{"formula": "Si on Ga's site with added H near the interface of Al2O3 on cation-terminated In0.5Ga0.5As(001)", "case": "3.7 Å into the In0.5Ga0.5As from interface 1, the upper cation-terminated (001) face of In0.5Ga0.5As against Al2O3", "xc": "HSE06", "remark": "one site in one model; one charge is only metastable; this method missed its lab check", "E_t − E_v (+1/0), In0.5Ga0.5As [eV]": -0.10}